Computed values

## CHC(O)CHCO adsorbate on Ru(10-11)
RPBE//rev-vdW-DF2 results
remark: the same calculation in rev-vdW-DF2 missed its lab check
formation energy (against CH4(g), H2O(g) and H2(g)): 5.95 eV

## a-SiO2 with Si-CH3 species at an areal density of 4.1 nm⁻², etch step (*O)2Si(CH3)2 + H2O(g) → (*O)2Si(CH3)(OH) + CH4(g) (H2O replacing CH3), site: Si, initial bonds: O 1.64 Å, O 1.65 Å, C 1.84 Å, C 1.85 Å, bond broken: 1.85 Å, cell area: 1.45 nm²
HSE06-D3(BJ)//r2SCAN+rVV10 with a ωB97M-V cluster correction results
remark: r2SCAN+rVV10 missed its lab check on barriers; may include the release of crowding strain; one patch of a glass that a learned potential made; one site of one small amorphous model
activation barrier (from the adsorbed state): 2.36 eV
transition-state energy (relative to the separated reactants): 2.03 eV
reverse barrier (from the adsorbed products): 3.48 eV

## gaseous ScMe2, name: dimethylscandium
r2SCAN-D4//ωB97X-D3(BJ) results
remark: not checked against measurements
vertical ionization energy: 6.10 eV
adiabatic ionization energy: 5.97 eV
vertical electron affinity: 0.68 eV
adiabatic electron affinity: 0.73 eV
anion vertical detachment energy: 0.74 eV

## amorphous InGaZnO4 quenched at 270 K/ps, O atom (bonded to 2 In and 2 Zn; to 2 In and 1 Zn without the defect; 2.80 Å from the defect) at interstitial H (charge -1; as a hydroxyl; nearest metals Zn at 2.6 Å, In at 2.6 Å, In at 2.7 Å, Ga at 3.0 Å and In at 3.4 Å)
LAK on r2SCAN geometries results
remark: such values missed their lab check; a learned potential made the glass; metals trap two of the electrons, and in HSE06 such forms are almost never as stable as charge +1
quadrupole coupling C_Q of ¹⁷O: 3.99 MHz

## amorphous indium gallium zinc oxide with an atomic ratio of In:Ga:Zn = 2:1:2, Zn atom (bonded to 4 O; 2.05 Å from the defect) at an O vacancy (charge +2; the missing O was bonded to 2 In, 1 Ga and 1 Zn; nearest metals Zn at 2.0 Å, Ga at 2.4 Å, In at 2.4 Å, In at 2.4 Å and Zn at 3.2 Å)
HSE06 on r2SCAN geometries results
remark: such values missed their lab check; a learned potential made the glass; includes a lasting rearrangement of the glass
quadrupole coupling C_Q of ⁶⁷Zn: 31.0 MHz

## diamond cubic Si, substitutional Ga atom next to Li at an interstitial site, charge 0, atom: Li with 1 Ga at 2.39 Å and 9 Si at 2.48 to 2.79 Å, part of the defect
HSE06 ΔSCF on r2SCAN geometries results
remark: such values missed their lab check, which had only other elements; one k-point can split like atoms by about 0.3 eV
core-level Li 1s binding-energy shift (relative to interstitial Li at charge +1): -0.53 eV

## Sn-doped polar orthorhombic ZrO2 (Pca2₁) with Sn on 12.5% of cation sites, fully relaxed, one Zr28Sn4O64 SQS, uniform switching through the tetragonal P4_2/nmc structure
LDA results
remark: the same calculation in r2SCAN+rVV10 missed its lab check; real films switch at far lower fields
intrinsic coercive field from the path's steepest slope (forward): 8.5 MV/cm
intrinsic coercive field from the path's steepest slope (backward): 10.5 MV/cm

## gas-phase ion-pair formation e⁻ + AsH2(NMe2) → AsH2⁻ + NMe2⁺ + e⁻
B2GP-PLYP-D3(BJ)//ωB97X-D3(BJ) results
remark: not checked against measurements; a ground state's spin is unsure; the ion is taken intact, though it has a lower isomer
thermochemical threshold energy at 0 K: 9.97 eV

## beta-Si3N4, Cd-for-Si substitution, at the chemical-potential limit giving the lowest formation energy, Δμ(Cd) = 0 eV, Δμ(Si) = -1.6 eV (elemental references)
r2SCAN with HSE06 band edges results
remark: not converged with the cell's size; an unsure finite-size correction; not checked against measurements
formation energy with Fermi level at valence band top (charge -4): 21.98 eV

## gaseous Bi(SiH3)3, name: tris(silyl)bismuth
binary-encounter-Bethe (BEB) theory on Hartree-Fock orbitals with an ωB97M-V threshold results
remark: not checked against measurements
total electron-impact ionization cross section at 10 eV: 0.503 Å²
total electron-impact ionization cross section at 12 eV: 2.00 Å²
total electron-impact ionization cross section at 15 eV: 4.81 Å²
total electron-impact ionization cross section at 20 eV: 9.52 Å²
total electron-impact ionization cross section at 30 eV: 15.4 Å²
total electron-impact ionization cross section at 50 eV: 18.5 Å²

## amorphous HfO2 film surface with an areal OH density of 6.7/nm², reaction [C6H6N]* + HfCp2Cl2 → Cl* + [C6H6N]Hf(C5H5)2Cl (HfCp2Cl2 = dichlorobis(cyclopentadienyl)hafnium) at a full inhibitor layer of aniline (bound by aniline + OH* → C6H6N* + H2O; 4.2 per nm²), simulation cell cross-section 1.19 nm²
r2SCAN+rVV10 results
remark: one patch of a glass that a learned potential made
reacting Hf-N distance at the transition state (shorter of two): 2.56 Å
reacting Hf-N distance at the transition state (longer of two): 2.75 Å
reacting Cl-Hf distance at the transition state (shorter of two): 2.58 Å
reacting Cl-Hf distance at the transition state (longer of two): 2.59 Å

## reaction CuCl* + Al* → AlCl* + Cu* on Al-terminated θ-CuAl2(001)
r2SCAN+rVV10//rev-vdW-DF2 results
remark: this method puts whole depositions too far uphill; the surface itself rearranges
reaction energy (each species adsorbed separately): 0.19 eV

## Mo(NO)(ads) → Mo(ads) + NO(ads) on Mo(321)
r2SCAN+rVV10//rev-vdW-DF2 results
remark: the same calculation in rev-vdW-DF2 missed its lab check; a ligand is bound by another atom than usual
activation barrier from the adsorbed reactant: 0.61 eV

## gas-phase dissociation GaMe2(SiH3)⁻ → GaMe2 + SiH3⁻
ωB97M-V//ωB97X-D3(BJ) results
remark: not checked against measurements
dissociation energy at 0 K: 1.86 eV

## a-InGaO (In:Ga = 1:1), O atom (neighbours Ga at 1.88 Å (which has 5 O), Ga at 2.05 Å (5 O), In at 2.10 Å (5 O), In at 2.37 Å (6 O)), defect-free, melt-quenched sample 3, broadened by 1 eV, energy scale aligned to the experimental peak of ZnO
LAK with a full core hole on r2SCAN geometries results
remark: such values missed their lab check; a learned potential made the glass
onset of the O K-edge absorption (where the cross-section reaches 0.25 Mb): 532.16 eV
centroid of the O K-edge absorption (over 528 to 548 eV): 538.93 eV
peak energy of the O K-edge absorption (1st of 4 peaks): 534.8 eV
peak energy of the O K-edge absorption (2nd of 4 peaks): 536.6 eV
peak energy of the O K-edge absorption (3rd of 4 peaks): 540.0 eV
peak energy of the O K-edge absorption (4th of 4 peaks): 546.7 eV

## amorphous ZrO2, reaction Zr-O + NH3 → Zr-NH2 + H-O of one molecule with one Zr-O bond, at one 2.02 Å bond picked for a low transition state, with the attacked Zr bonded to 6 O, and the leaving O to 3 Zr at angles of 130° and 132° to the bond
rev-vdW-DF2 on r2SCAN+rVV10 geometries results
remark: not checked against measurements; a learned potential made the glass; other bonds change too; the search is unsure in glasses with a metal
energy of the molecule beside the bond before it reacts (relative to the free gas and the empty glass): -0.09 eV